| Compound | Symmetry | Method | Computed band gap [eV] |
|---|---|---|---|
| Na4GaBr5 | C2/m | r2SCAN+rVV10 | 3.77 |